DFT results

LAK on r²SCAN geometries predicts that a Ga atom (bonded to 4 O at 1.82 to 1.88 Å) in amorphous InGaZnO4 of low density (5.24 g/cm³) (defect-free, quenched sample 6) (remark: such values missed their lab check; a learned potential made the glass) has a ⁷¹Ga quadrupolar coupling constant C_Q of 11.4 MHz.